Compound, System, Method, Remark, "Infrared intensity (per cell, field normal to the surface) [km/mol]"
adsorbate-free Mo(110), "band of the scissor of CH2 bonded to C and three Mo (one mode per cell) at the reacting site before the step Et* → CH2=CH2* + H* (earlier: Et is adsorbed alone), 1.1 nm² cell", PBEsol, not checked against measurements, 2.8
amorphous InGaZnO4 with 6.9 OH per nm², "band of the Si-O stretch of O bonded to Ga and Si (mixed with the Ga-O stretch of O bonded to Ga and Si; one mode per cell) at the reacting site after the step O-H* + SiMe3(NMe2) → O-SiMe3* + HNMe2, 1.2 nm² cell", PBEsol, "not checked against measurements; one small patch, and a learned potential made the glass; the product may have lower forms", 97
"β-Si3N4(0001) (NH2: 6.0 nm⁻², NH: 6.0 nm⁻²)", "band of the symmetric N-H stretch of weakly hydrogen-bonded NH2 bonded to Si (2 modes per cell) at the reacting site after the step Ru(dmbd)(CO)3 → Ru(dmbd)(CO)2* + CO (dmbd = 2,3-dimethylbutadiene), 1.5 nm² cell", r2SCAN+rVV10, not checked against measurements; the product may have lower forms, 15
α-Al2O3(0001) surface without adsorbates, "band of the rock of CH3 bonded to Si (the higher in wavenumber of 2 such; 2 modes per cell) at the reacting site after the step SiMe2(NMe2)2 → SiMe2(NMe2)* + NMe2*, 1.4 nm² cell", rev-vdW-DF2, "not checked against measurements; other bonds also changed, which the equation doesn't show; the product may have lower forms", 57